DFT-LDA gives trigonal Mn2FeHf3Sb6 [P-31m] (remark: doubtful: it includes the strain energy of another functional's geometry) a mixing energy relative to MnHfSb2 and FeHfSb2 in the P-3m1 structure of 60.69 meV/atom.